Calculated properties

r²SCAN gives a Ga atom (bonded to 4 O; to 5 O without the defect; 2.35 Å from the defect) at an O vacancy (charge +2; the missing O was bonded to 3 Ga and 1 Zn; nearest metals Ga at 2.1 Å, Zn at 2.3 Å, Ga at 2.4 Å, Ga at 2.4 Å and Ga at 3.1 Å) in low-density amorphous InGaZnO4 (5.53 g/cm³) (remark: such values missed their lab check; a learned potential made the glass) a ⁷¹Ga QCC (C_Q) of -16.9 MHz and an asymmetry parameter η of the electric field gradient tensor of 0.88.